Simulation summary

According to HSEsol, a neutral Ba interstitial in monoclinic BaSrGeO4 [P2_1/m] (28 atoms per supercell) has a calculated widest band gap in the vicinity of the Fermi level of 3.696 eV and a calculated electronic gap between occupied and empty levels of 3.696 eV. At the PBEsol level, a monoclinic HgC4N2H4Br2(100) slab [C2/m] (slab thickness = 6.0 Å) shows a surface energy of 0.05 J m⁻². At the r²SCAN level, a rhombohedral NiSnBi(11-20) slab [R-3m] (slab thickness = 4.2 Å) (remark: doubtful) shows an electron work function of 4.39 eV. At the LDA level, Pt substituting for Fe in CaMnFeSi2 [I-4m2] (1 in 5) (remark: doubtful: it includes the strain energy of another functional's geometry) shows an energy of substitution of -1.31 eV. At the r²SCAN level, a monoclinic NbV2Ga2(001) slab [C2/m] (slab thickness = 14.5 Å) (remark: doubtful: the cells may be in different spin or electronic states, so their differences needn't come from the stated change) shows a density of states N(E) averaged over approximately EF ± 0.2 eV of 0.797 states/eV per atom. According to r2SCAN+SOC, a Cu-for-Au substitution (next to 11 Au and 1 Ti) in tetragonal TiAu8 [I4/mmm] (on 1 of 24 sublattice sites) (remark: doubtful: it includes the strain energy of another functional's geometry) has an energy of substitution of 0.02 eV. According to HSE06, a cubic Ba2ZnIn(110) slab [Fm-3m] (slab thickness = 5.8 Å) has a calculated VBM–CBM gap of 0.00 eV. At the HSE06 level, a neutral W interstitial in Ta2NbWC2 [P3m1] (24-atom cell) shows a density of states N(E) averaged over approximately EF ± 0.4 eV of 0.334 states/eV per atom. At the r²SCAN level, a neutral Y vacancy (next to 4 Bi and 2 S) in Y5Bi4S [I4/m] (30-atom cell) shows a density of states N(E) averaged over approximately EF ± 0.4 eV of 0.180 states/eV per atom. At the r2SCAN+D4 level, a Si-for-P substitution (site 3 of 4) in trigonal ordered InP0.5As0.5 [P3m1] (on 1 of 12 sublattice sites) shows a calculated widest band gap in the vicinity of the Fermi level of 0.370 eV and a calculated electronic gap between occupied and empty levels of 0.000 eV. According to rev-vdW-DF2, a neutral Pd-on-Se antisite in K2Pd3Se4 [Fddd] (36-atom cell) has a calculated widest band gap in the vicinity of the Fermi level of 0.700 eV and a calculated electronic gap between occupied and empty levels of 0.700 eV. According to LDA, orthorhombic Ni5InSn2 [Cmmm] has a density of states N(E) averaged over approximately EF ± 0.4 eV of 0.628 states/eV per atom. According to HSE06, a (10-10) slab of YNb2B6 (approximately 14 Å in thickness, {11-20}-oriented in the parent hexagonal frame, tantalum in place of the outermost niobium) has a calculated VBM–CBM gap of 0.00 eV. At the HSE06 level, neutral S on the Br site in monoclinic ScBi2S4Br [C2/m] (48 atoms per supercell) shows a calculated widest band gap in the vicinity of the Fermi level of 1.442 eV, a calculated electronic gap between occupied and empty levels of 1.442 eV and a total magnetization of the cell of 1 μ_B. According to HISS+SOC, a tetragonal Sr4PbSe5(100) slab [I4/m] (slab thickness = 14.7 Å) has a calculated min. direct gap of 2.124 eV. At the HSE06 level, Cu4ZnCdO8 [F-43m] shows a magnetic moment per atom of 0.57 μB/atom. According to PET-OMat-S (machine-learned potential), CoAuIn3 [P3m1] has a GH of 30.27 GPa, a Young's modulus (Voigt–Reuss–Hill average) of 80.98 GPa, a c11 of 113.8 GPa, a c12 of 68.74 GPa, a c13 of 57.43 GPa and a c33 of 156.3 GPa. At the rev-vdW-DF2 level, an isolated sheet of monoclinic WVS4 [Cm] (2-layer slab) shows an electron work function of 6.11 eV. According to HSE06, a monoclinic Rh4NiZn(100) slab [C2/m] (slab thickness = 13.0 Å) has a density of states N(E) averaged over approximately EF ± 0.2 eV of 0.760 states/eV per atom. According to LDA, Sb substituting for Te (site 1 of 2) in Mg3Zn3Se4Te2 [P3m1] (1 in 6) (remark: doubtful: the moment doesn't fit the electron count, so bands are partly filled on this k-mesh) has a total magnetization of the cell of 0.527 μ_B and a maximum spin magnetic moment on a single atom of 0.215 μ_B. At the r2SCAN+D3(BJ)-ATM level, a W-for-Zn substitution (site 2 of 2) in α-Zn3V2O8 (on 1 of 6 sublattice sites) shows an energy of substitution of 1.57 eV. According to r²SCAN, the (101) surface of AcZnAsO [P4/nmm] (7.6 Å film) has a surface energy of 0.82 J m⁻². According to r²SCAN, a neutral O interstitial in Li2CrO2F [P-3m1] (24-atom cell) (remark: not the ground state) has a calculated widest band gap in the vicinity of the Fermi level of 2.224 eV and a calculated electronic gap between occupied and empty levels of 2.224 eV. According to HSE06, tetragonal LaCoAs2 [P4/nmm] has a density of states N(E) averaged over approximately EF ± 0.2 eV of 0.477 states/eV per atom, a spin polarisation near the Fermi level of 6.21 % and a maximum spin magnetic moment on a single atom of 0.916 μ_B. At the r2SCAN+SOC level, rhombohedral Y8GeAs3Te4 [R-3m] shows a density of states N(E) averaged over approximately EF ± 0.4 eV of 0.326 states/eV per atom. At the r²SCAN level, a rhombohedral Ni3Fe(11-20) slab [R-3m] (slab thickness = 6.2 Å) shows a density of states N(E) averaged over approximately EF ± 0.2 eV of 0.934 states/eV per atom, a spin polarisation near the Fermi level of -74.15 % and a maximum spin magnetic moment on a single atom of 3.266 μ_B. At the PET-OMat-S (machine-learned potential) level, tetragonal BaFeP [P4/nmm] shows a minimum optical phonon frequency ω_min at the Γ point (imaginary modes negative) of 62.46 cm⁻¹. At the r²SCAN level, neutral Pt on the Ir site in hexagonal Mg3Ir2PtIn3 [P-62m] (27-atom supercell, referenced to the pure elements) shows a defect formation enthalpy ΔHf of -0.84 eV. At the r²SCAN level, NbV2Mo3Si2 [C2] shows a density of states N(E) averaged over approximately EF ± 0.4 eV of 0.460 states/eV per atom and an energy of mixing ΔE_mix (reference states: V3Mo3Si2 and Nb3Mo3Si2, both in space group R32) of 26.32 meV per atom. According to r²SCAN, neutral Ga on the Cu site in monoclinic Cu2Ga2SeTe3 [C2] (32-atom supercell, referenced to the pure elements) (remark: doubtful) has a defect formation enthalpy ΔHf of 1.70 eV. According to mBJ, cubic C [Fd-3m] has a median optical transition energy of 12.07 eV. According to PBEsol, a Cu-for-Cd substitution (site 1 of 3) in trigonal ordered Mg0.125Cd0.875O [P3m1] (with 14.3% copper) has a total magnetization of the cell of 1.025 μ_B and a maximum spin magnetic moment on a single atom of 0.579 μ_B.